## Ba₃Ge₂B₆O₁₆ (#2)
DFT-r2SCAN results
fixed-lattice dE_CBM/dT at room temperature: -0.69 meV/K
zero-point shift ΔE_CBM excluding lattice expansion: -328 meV
CB edge energy shift ΔE_c at room temperature excluding lattice expansion: -458 meV

## CoSb2-type iridium pernitride
DFT-r2SCAN results
VBM shift per unit temperature at room temperature excluding lattice expansion: 0.08 meV/K
shift of the valence band top due to zero-point vibrations in a fixed cell: 64 meV
valence band edge shift at room temperature (fixed lattice): 75 meV

## Al₄Sb₃As (#215)
DFT-r2SCAN results
VBM shift per unit temperature at room temperature excluding lattice expansion: 0.19 meV/K
shift of the valence band top due to zero-point vibrations in a fixed cell: 29 meV
valence band edge shift at room temperature (fixed lattice): 68 meV

## Ge₄Te₃Se (#160)
DFT-r2SCAN results
fixed-lattice dE_CBM/dT at room temperature: -0.12 meV/K
zero-point shift ΔE_CBM excluding lattice expansion: -14 meV
CB edge energy shift ΔE_c at room temperature excluding lattice expansion: -42 meV

## 2H-tungsten ditelluride
DFT-r2SCAN results
VBM shift per unit temperature at room temperature excluding lattice expansion: 0.11 meV/K
shift of the valence band top due to zero-point vibrations in a fixed cell: 8 meV
valence band edge shift at room temperature (fixed lattice): 34 meV

## Zn₂TeSe (#115)
DFT-r2SCAN results
VBM shift per unit temperature at room temperature excluding lattice expansion: 0.15 meV/K
shift of the valence band top due to zero-point vibrations in a fixed cell: 25 meV
valence band edge shift at room temperature (fixed lattice): 58 meV

## HgCd₃Te₄ (#215)
DFT-r2SCAN results
VBM shift per unit temperature at room temperature excluding lattice expansion: 0.10 meV/K
shift of the valence band top due to zero-point vibrations in a fixed cell: 17 meV
valence band edge shift at room temperature (fixed lattice): 39 meV

## InAl3As4 (P-43m)
DFT-r2SCAN results
VBM shift per unit temperature at room temperature excluding lattice expansion: 0.19 meV/K
shift of the valence band top due to zero-point vibrations in a fixed cell: 35 meV
valence band edge shift at room temperature (fixed lattice): 76 meV

## Sr2Hf3O8 (C2/m)
DFT-r2SCAN results
fixed-lattice dE_CBM/dT at room temperature: -0.28 meV/K
zero-point shift ΔE_CBM excluding lattice expansion: -253 meV
CB edge energy shift ΔE_c at room temperature excluding lattice expansion: -293 meV

## Te2SO7 (Pmn21)
DFT-r2SCAN results
fixed-lattice dE_CBM/dT at room temperature: -0.94 meV/K
zero-point shift ΔE_CBM excluding lattice expansion: -326 meV
CB edge energy shift ΔE_c at room temperature excluding lattice expansion: -519 meV

## CeHf₃O₈ (#2)
DFT-r2SCAN results
fixed-lattice dE_CBM/dT at room temperature: -0.04 meV/K
zero-point shift ΔE_CBM excluding lattice expansion: -768 meV
CB edge energy shift ΔE_c at room temperature excluding lattice expansion: -766 meV

## CdAlAsSe (#160)
DFT-r2SCAN results
VBM shift per unit temperature at room temperature excluding lattice expansion: 0.21 meV/K
shift of the valence band top due to zero-point vibrations in a fixed cell: 39 meV
valence band edge shift at room temperature (fixed lattice): 85 meV

## aluminum tetraoxycarbide (#36)
DFT-r2SCAN results
fixed-lattice dE_CBM/dT at room temperature: -0.22 meV/K
zero-point shift ΔE_CBM excluding lattice expansion: -171 meV
CB edge energy shift ΔE_c at room temperature excluding lattice expansion: -205 meV

## wurtzite ZnSe (P63mc)
DFT-r2SCAN results
fixed-lattice dE_CBM/dT at room temperature: -0.19 meV/K
zero-point shift ΔE_CBM excluding lattice expansion: -24 meV
CB edge energy shift ΔE_c at room temperature excluding lattice expansion: -68 meV

## Ga₂SbAs (#122)
DFT-r2SCAN results
fixed-lattice dE_CBM/dT at room temperature: -0.09 meV/K
zero-point shift ΔE_CBM excluding lattice expansion: -9 meV
CB edge energy shift ΔE_c at room temperature excluding lattice expansion: -30 meV

## MgHg₂CdSe₄ (#121)
DFT-r2SCAN results
fixed-lattice dE_CBM/dT at room temperature: 0.07 meV/K
zero-point shift ΔE_CBM excluding lattice expansion: -15 meV
CB edge energy shift ΔE_c at room temperature excluding lattice expansion: 7 meV